Simulation summary

compound  space group  functional  remark  energy of mixing from HfZrI4Cl2 and HfZrBr4Cl2 in the C2 structure [meV/atom]
ZrHfI2Br2Cl2  C2, #5  MACE-MPA-0 (machine-learned potential)  doubtful: it includes the strain energy of another functional's geometry  -6.698
ZrHfI3BrCl2  P1, #1  r2SCAN+D3(BJ)  doubtful: the cells may differ in a second way, such as a distortion that only some of them made, so their differences needn't come from the stated change  -4.445